| crystal | symmetry | system | functional | remark | result |
|---|---|---|---|---|---|
| Cd3 S2 Se2 Zn1 | R3m, #160 | chlorine at the sulfur position (next to 4 Cd), dopant: Cl, 25% | PBEsol+D3 | doubtful | net spin moment of the cell 0.183 μB; largest spin moment on one atom 0.088 μB |
| C2 Nb1 Ta1 | P-6m2, #187 | - | DFT-PBE | - | density of states within about 0.4 eV of the Fermi level 0.735 states/eV per atom |
| low quartz (silicon dioxide) | - | (0001) surface plane, film thickness 9.1 Å | DFT-PBEsol | - | mean distance to the nearest neighbour 1.595 Å; distance between the film's outermost nuclei 8.164 Å; shortest distance between two atoms 1.525 Å |
| Hf1 Si2 Ti1 | R-3m, #166 | - | DFT-PBEsol | - | calculated band gap 0.0 eV |
| Al6 As1 P2 Sb3 | P31m, #157 | - | DFT-PBEsol | doubtful: the gap is so narrow that the bands may be inverted | hole mass (harmonic mean over directions) 0.255 m_e |
| Al3 Co3 Nb1 Ti1 | R-3m, #166 | manganese at the cobalt position, 1 of 12 replaced | DFT-PBEsol | - | density of states within about 0.4 eV of the Fermi level 0.759 states/eV per atom; spin polarisation near the Fermi level -4.71 %; largest spin moment on one atom 2.230 μB |
| O5 P1 Ta1 | P4/nmm, #129 | - | PW91 | doubtful: differences from other cells or methods may come from unequal k-meshes, smearings or other settings | electron effective mass 1.17 electron masses |
| TiCrC2 | R-3m | (11-20) surface, 4.4 Å film | DFT-PBE | doubtful | density of states within about 0.2 eV of the Fermi level 0.567 states/eV per atom |